DFT results

## cubic Y2O3 (Ia-3), (Zr_Y + Al_Y) complex, charge 0, spin 1/2, on the Y site with 6 O at a mean 2.28 Å and the Y site with 6 O at a mean 2.28 Å, about C1 symmetry, nucleus: Zr with 6 O at 2.01 to 2.23 Å, part of the defect, 6.01 Å from the atom with the most spin
DD-PBE0 on HSE06 geometries results
N↑ − N↓ in the atom's Voronoi cell: 0.000 electrons

## HfZrO4 (Pc), (Ta_Hf + F_O) complex, polar orthorhombic phase, Hf and Zr in alternate (001) planes, charge -1, spin 1/2, on the O site with 2 Hf and 2 Zr at a mean 2.19 Å, about C1 symmetry, nucleus: Zr with 6 O at 1.99 to 2.29 Å and 1 F at 2.33 Å, 3.88 Å from the atom with the most spin
PBEsol on HSE06 geometries results
remark: this charge is never the stable one
N↑ − N↓ in the atom's Voronoi cell: 0.016 electrons

## alpha-quartz SiO2, (S_O + Ga_Si) complex, charge +2, spin 1/2, about C1 symmetry, nucleus: Si with 3 O at 1.58 to 1.60 Å and 1 S at 2.35 Å, 2.35 Å from the atom with the most spin
DD-PBE0 on HSE06 geometries results
N↑ − N↓ in the atom's Voronoi cell: -0.002 electrons

## monoclinic ZrO2 (P2_1/c), point defect Ir_Zr, charge 0, spin 1/2, about C1 symmetry, nucleus: Zr with 7 O at 2.06 to 2.32 Å, 3.36 Å from the atom with the most spin
r2SCAN on HSE06 geometries results
N↑ − N↓ in the atom's Voronoi cell: 0.001 electrons

## 4H-SiC (P63mc), B on C's site next to vanadium (V, which isn't a vacancy) on Si's site, 4H polytype, charge -1, spin 1/2, on the quasi-cubic site of C and the quasi-cubic site of Si, about Cs symmetry, nucleus: Si with 3 C at 1.90 to 1.92 Å and 1 B at 1.92 Å, 3.21 Å from the atom with the most spin, mean of 2 alike
DD-PBE0 on HSE06 geometries results
remark: a mean over unlike nuclei or directions; sensitive to the k-mesh
N↑ − N↓ in the atom's Voronoi cell: 0.008 electrons

## zinc-blende SiGe, point defect Co_i, an ordered alloy, charge +1, spin 1, about Td symmetry, nucleus: Co with 4 Si at 2.45 to 2.46 Å and 6 Ge at 2.80 to 2.81 Å, part of the defect and with the most spin
PBEsol on HSE06 geometries results
N↑ − N↓ in the atom's Voronoi cell: 1.398 electrons

## baddeleyite-type HfO2, (Ta_Hf + S_O) complex, charge -1, spin 1, on the O site with 3 Hf at a mean 2.08 Å, about C1 symmetry, nucleus: Hf with 7 O at 2.06 to 2.25 Å, 3.32 Å from the atom with the most spin
PBEsol on HSE06 geometries results
N↑ − N↓ in the atom's Voronoi cell: 0.029 electrons

## zircon (ZrSiO4), point defect H_i, charge 0, spin 1/2, about C1 symmetry, nucleus: O with 1 Si at 1.61 Å and 2 Zr at 2.19 Å, 2.19 Å from the atom with the most spin
r2SCAN on HSE06 geometries results
remark: this charge is never the stable one
N↑ − N↓ in the atom's Voronoi cell: 0.040 electrons

## beta-Si3N4 (P6_3/m), (Ti_Si + C_Si) complex, charge -3, spin 1/2, about C1 symmetry, nucleus: Si with 4 N at 1.67 to 1.76 Å, 3.32 Å from the atom with the most spin
DD-PBE0 on HSE06 geometries results
N↑ − N↓ in the atom's Voronoi cell: 0.005 electrons

## diamond cubic Si (Fd-3m), Au on Si's site next to interstitial Mn, charge +1, spin 3/2, about C3v symmetry, nucleus: Si with 4 Si at 2.35 to 2.42 Å and 1 Mn at 2.77 Å, 2.77 Å from the atom with the most spin, mean of 3 alike
r2SCAN on HSE06 geometries results
remark: may be spin-contaminated; sensitive to the k-mesh
N↑ − N↓ in the atom's Voronoi cell: 0.029 electrons

## GaN, point defect Mo_i, charge +2, spin 1, about Cs symmetry, nucleus: Mo with 6 N at 2.08 to 2.43 Å and 5 Ga at 2.31 to 2.69 Å, part of the defect and with the most spin
r2SCAN on HSE06 geometries results
N↑ − N↓ in the atom's Voronoi cell: 1.444 electrons

## AlN, (V_Al + Si_Al) complex, charge -1, spin 1/2, about C1 symmetry, nucleus: Si with 4 N at 1.68 to 1.81 Å, part of the defect, 5.02 Å from the atom with the most spin
DD-PBE0 on HSE06 geometries results
N↑ − N↓ in the atom's Voronoi cell: 0.000 electrons

## diamond-cubic Ge (Fd-3m), W on Ge's site, at the measured lattice, charge -1, spin 1/2, about D2d symmetry, nucleus: W with 4 Ge at 2.44 to 2.45 Å, part of the defect and with the most spin
DD-PBE0 on HSE06 geometries results
N↑ − N↓ in the atom's Voronoi cell: 0.803 electrons

## hexagonal La2O3, point defect Mn_La, charge +2, spin 1, about C3v symmetry, nucleus: Mn with 4 O at 1.68 to 1.73 Å, part of the defect and with the most spin
DD-PBE0 on HSE06 geometries results
N↑ − N↓ in the atom's Voronoi cell: 1.813 electrons

## alpha-quartz GeO2, point defect Y_Ge, charge 0, spin 1/2, about C1 symmetry, nucleus: Ge with 4 O at 1.74 Å, 3.69 Å from the atom with the most spin
PBEsol on HSE06 geometries results
remark: a lower, rearranged state exists
N↑ − N↓ in the atom's Voronoi cell: 0.000 electrons

## HfSiO4 (I41/amd), Al on Si's site next to Si on Hf's site, charge 0, spin 1/2, about C1 symmetry, nucleus: Si with 4 O at 1.57 to 1.64 Å, 2.77 Å from the atom with the most spin
HSE06 results
remark: a lower, rearranged state exists
N↑ − N↓ in the atom's Voronoi cell: -0.004 electrons
s contribution to the site's PAW-sphere spin magnetisation: -0.002 electrons
atomic p spin population ρp (PAW sphere): -0.004 electrons
Nd↑ − Nd↓ in the atom's PAW sphere: 0.001 electrons

## GaP, (O_P + N_P) complex, charge 0, spin 1/2, about Cs symmetry, nucleus: Ga with 4 P at 2.36 Å, 3.89 Å from the atom with the most spin, mean of 2 alike
r2SCAN on HSE06 geometries results
N↑ − N↓ in the atom's Voronoi cell: 0.019 electrons

## rutile TiO2 (P42/mnm), Mg on Ti's site next to a vacancy of O, charge -1, spin 1/2, about C1 symmetry, nucleus: Ti with 6 O at 1.88 to 2.02 Å, 2.93 Å from the atom with the most spin
HSE06 results
N↑ − N↓ in the atom's Voronoi cell: 0.049 electrons
s contribution to the site's PAW-sphere spin magnetisation: 0.001 electrons
Nd↑ − Nd↓ in the atom's PAW sphere: 0.049 electrons

## α-Al2O3 (R-3c), Si on Al's site next to Y on Al's site, charge 0, spin 1/2, about C3 symmetry, nucleus: Si with 3 O at 1.71 Å, part of the defect and with the most spin
DD-PBE0 on HSE06 geometries results
remark: this charge is never the stable one
N↑ − N↓ in the atom's Voronoi cell: 0.487 electrons

## C (Fd-3m), Mg on C's site next to Sn on C's site, charge -1, spin 1/2, about C1 symmetry, nucleus: C with 4 C at 1.45 to 1.55 Å, 4.37 Å from the atom with the most spin
r2SCAN on HSE06 geometries results
N↑ − N↓ in the atom's Voronoi cell: 0.014 electrons